Computed values

Calculations on Ti5Si3C (P6_3/mcm) with r²SCAN yield a shear modulus of 120 GPa and a Young's modulus of 288 GPa.
With r²SCAN+D4, we obtain for NiTeSe (Pmn2_1) a shear modulus of 41 GPa and a Young's modulus of 103 GPa.
With r²SCAN, we obtain for ScB3C3 (P-62m) a shear modulus of 106 GPa and a Young's modulus of 263 GPa.
With r²SCAN, we obtain for Ba3Sc2Cr2As2O5 (I4/mmm) a shear modulus of 45 GPa and a Young's modulus of 116 GPa.
With r²SCAN, we obtain for Sc6V24C25 (P4/m) a shear modulus of 164 GPa and a Young's modulus of 399 GPa.
Calculations on Nd3Ni7B2 (P6_3/mmc) with r²SCAN yield a shear modulus of 60 GPa and a Young's modulus of 158 GPa.
With r²SCAN, we obtain for Ta4Ni2Rh7Pt7 (P4/mmm) a shear modulus of 125 GPa and a Young's modulus of 325 GPa.
With r²SCAN+U+rVV10, we obtain for TaVO5 (Pnma) a shear modulus of 45 GPa and a Young's modulus of 120 GPa.
Calculations on Si3N4 (P2/m) with r²SCAN yield a shear modulus of 95 GPa and a Young's modulus of 241 GPa. In experiments on Si3N4 (phase not stated), the shear modulus is 123 GPa (ceramic, hot-pressed) and the Young's modulus is 290 GPa (ceramic, sintered).
Calculations on CaAu2AsTe (P3m1) with r²SCAN yield a shear modulus of 14 GPa and a Young's modulus of 38 GPa.
With r²SCAN, we obtain for CaY6ThC10 (P2/m) a shear modulus of 55 GPa and a Young's modulus of 138 GPa.
With r²SCAN+rVV10, we obtain for GeSiTe3 (P-31m) a shear modulus of 13 GPa and a Young's modulus of 34 GPa.
With r²SCAN, we obtain for Hf10CoSb5 (I422) a shear modulus of 64 GPa and a Young's modulus of 166 GPa.
With r²SCAN+rVV10, we obtain for Pd6Ge2Bi (P-62m) a shear modulus of 35 GPa and a Young's modulus of 98 GPa.
Calculations on BaZr2N3 (P-3m1) with r²SCAN yield a shear modulus of 115 GPa and a Young's modulus of 280 GPa.
With r²SCAN+U+rVV10, we obtain for NiSe2O7 (P-1) a shear modulus of 23 GPa and a Young's modulus of 60 GPa.
Calculations on CdMnTe2 (P-4m2) with r²SCAN+rVV10 yield a shear modulus of 13 GPa and a Young's modulus of 35 GPa.
With r²SCAN+U+rVV10, we obtain for Fe2Cr4O15 (C2) a shear modulus of 18 GPa and a Young's modulus of 44 GPa.
With r²SCAN, we obtain for Ba4Mo14N21 (P-6) a shear modulus of 78 GPa and a Young's modulus of 210 GPa.
Calculations on Th2BeGa2Si3 (P6_3/mmc) with r²SCAN yield a shear modulus of 48 GPa and a Young's modulus of 125 GPa.
Calculations on Li29Zn2O(CN2)15(NH2) (Cm) with r²SCAN yield a shear modulus of 16 GPa and a Young's modulus of 42 GPa.
With r²SCAN, we obtain for Ni3Ga3Ge2 (R3m) a shear modulus of 59 GPa.
Calculations on Zr4Nb4Si8Sb4Se3S (P4mm) with GGA-PBEsol yield a shear modulus of 96 GPa and a Young's modulus of 233 GPa.
Calculations on Cu2NiTiO4 (P2/c) with r²SCAN+U yield a shear modulus of 50 GPa and a Young's modulus of 135 GPa.